yttrium cobalt germanide Y3Co8Ge (P6_3/mmc, no. 194) by r2SCAN → ρ 7.58 g/cm3, E_hull (compound itself excluded from the hull) 126 meV atom⁻¹, atomisation energy per atom 4.65 eV atom⁻¹, DOS at the Fermi level 0.93 per eV per atom
TaNb4C5 (Immm), (103) surface by r2SCAN → surface energy γ 2.04 J m-2